Computed values

r2SCAN meta-GGA run on Co2Rh4ZnGa (R-3m) finished: magnetic moment = 0.86 μB/atom
HSE06+D3 run on SrBi2Se2S2 (R-3m) finished: calculated direct gap E_g^dir = 1.22 eV, volumetric mass density = 6.49 g/cm³, energy above the convex hull of competing phases = 27 meV per atom
r2SCAN meta-GGA run on MnFe2P (Fm-3m) finished: volume per atom = 10.7 Å^3/atom
r2SCAN meta-GGA run on CdPa2O6 (I41/amd) finished: formation enthalpy = -3.17 eV atom⁻¹
GGA-PBE run on Cr2B (P6222) finished: magnetic moment = 0.00 μB/atom
r2SCAN+U run on CrTiO4 (Pmn21) finished: volume per atom = 10.0 Å^3/atom
r2SCAN+rVV10 run on SrPb2I6 (P-31m) finished: magnetic moment = 0.00 μB/atom
GGA-PBE run on monoclinic potassium hydroxide (P21) finished: formation enthalpy = -1.32 eV atom⁻¹; vs experiment: KOH (monoclinic, P21/m): formation enthalpy = -424.7 kJ/mol (298.15 K)
GGA-PBE run on Mn2RuPt (I4/mmm) finished: volumetric mass density = 12.41 g/cm³, cohesive energy = 5.26 eV atom⁻¹, electronic density of states at the Fermi level N(E_F) = 0.52 per eV per atom
HSE06 hybrid DFT run on barium metasilicate (I-4) finished: calculated bandgap energy = 5.54 eV
r2SCAN meta-GGA run on Tl4BaSI4 (I4/m) finished: volume per atom = 41.6 Å^3/atom
r2SCAN meta-GGA run on indium nitride (P63/mmc) finished: magnetic moment = 0.00 μB/atom
r2SCAN meta-GGA run on Pt2NiAl (Fm-3m) finished: maximum local magnetic moment = 0.53 μ_B, magnetic polarization J = 0.09 T, spin polarization ratio at the Fermi energy (absolute value) = 44 %, lowest energy among non-FM spin configurations, referenced to FM = 6 meV per magnetic atom
r2SCAN meta-GGA run on Cs2AgCuCl5 (P4/mmm) finished: maximum local magnetic moment = 0.49 μ_B, magnetic polarization J = 0.00 T, spin polarization ratio at the Fermi energy (absolute value) = 0.0 %, lowest energy among non-FM spin configurations, referenced to FM = -11.9 meV per magnetic atom
GGA-PBE run on Li5AlS4 (P21/m) finished: volumetric mass density = 1.87 g/cm³, cohesive energy = 3.70 eV atom⁻¹
r2SCAN+rVV10 run on Na2GeN2 (C2/c) finished: bulk modulus K = 74 GPa
HSE06 hybrid DFT run on Sr3Co2O5I2 (C2/m) finished: calculated direct gap E_g^dir = 1.57 eV
GGA-PBE run on Zr6FeGa2 (P-62m) finished: magnetic moment = 0.00 μB/atom
r2SCAN meta-GGA run on Si3BN5 (C2/m) finished: formation enthalpy = -1.20 eV atom⁻¹
r2SCAN meta-GGA run on CaMn2P2 (P-3m1) finished: volume per atom = 19.5 Å^3/atom
r2SCAN+rVV10 run on CoS (F-43m) finished: magnetic moment = 0.00 μB/atom
r2SCAN+U run on Ba2MnPuO6 (Fm-3m) finished: maximum local magnetic moment = 3.85 μ_B, magnetic polarization J = 0.56 T, lowest energy among non-FM spin configurations, referenced to FM = 52 meV per magnetic atom
r2SCAN+rVV10 run on RbC6F (P-3m1) finished: formation enthalpy = -0.66 eV atom⁻¹
r2SCAN meta-GGA run on KBa4Sb3O (I4/mcm) finished: magnetic moment = 0.00 μB/atom